Computed values

SnCo2Fe2Mn2Si (P-4m2, No. 115) by DFT-r2SCAN (remark: doubtful: it includes the strain energy of another functional's geometry) -> energy relative to the composition-weighted average of Mn4Co2SnSi and Fe4Co2SnSi in their P-4m2 forms 11.21 meV per atom
Sn2Co4Fe3Mn5Si2 (I-42m, No. 121) by DFT-PBEsol -> energy relative to the composition-weighted average of Mn4Co2SnSi and Fe4Co2SnSi in their P-4m2 forms 61.97 meV per atom, νH 0.321, longitudinal sound speed in the polycrystalline material 6.266 km s⁻¹, S-wave velocity of the polycrystalline material 3.218 km s⁻¹, Debye temperature derived from elastic moduli 472.5 K